DFT results

Q: What does PBEsol give for intermetallic NbRu in Cmmm?
A: The energy of formation is -0.06 eV per atom.

Q: What does TPSS give for HfMoN2 in P-6 (remark: doubtful: it includes the strain energy of another functional's geometry)?
A: The energy of formation is -1.07 eV per atom.

Q: What does PET-MAD-S 1.6 (machine-learned potential) give for MgHgS2 in R3m?
A: The energy of formation is -0.94 eV per atom.

Q: What does PBEsol give for Ta2O5 (tantalum oxide) in Cmmm (remark: doubtful: it includes the strain energy of another functional's geometry)?
A: The energy of formation is -2.90 eV per atom.
In the lab, Ta2O5 (phase not stated) shows a formation enthalpy of -2089.2 kJ/mol.

Q: What does MACE-MPA-0 (machine-learned potential) give for OsCoNiSi6 (osmium cobalt nickel silicide) in Imm2?
A: The energy of formation is -0.36 eV per atom.

Q: What does PBE give for AgBS2 in I-42d?
A: The energy of formation is -0.23 eV per atom.

Q: What does LDA give for Na3TaS4 (sodium tantalum sulfide) in P-43m (remark: doubtful: it includes the strain energy of another functional's geometry)?
A: The energy of formation is -1.10 eV per atom.

Task: estimate the SevenNet-l3i5 (machine-learned potential) result for Mn2Cu2AsP in P4mm (remark: not the ground state).
Answer: energy of formation -0.12 eV per atom

Q: What does revTPSS give for intermetallic AuNi6Al in P4/mmm (remark: doubtful: it includes the strain energy of another functional's geometry)?
A: The energy of formation is -0.16 eV per atom.

Task: estimate the r²SCAN result for ScAl7N8 (scandium aluminum nitride) in Cm (remark: doubtful: it includes the strain energy of another functional's geometry).
Answer: energy of formation -1.68 eV per atom

Task: estimate the PBEsol result for MoSiC2 in P63mc.
Answer: energy of formation 0.28 eV per atom

Q: What does PBEsol give for Pb2ZrTiO6 in P4/mmm (started as Cmmm) (remark: doubtful: it includes the strain energy of another functional's geometry)?
A: The energy of formation is -2.41 eV per atom.